TiZrNb₂Si₂ [I4mm] by N12 -> ΔEf -0.8 eV per atom
CsKAuP [Ama2] by DFT (PBEsol) (remark: without LO-TO splitting) -> highest optical phonon frequency at Γ 309 cm-1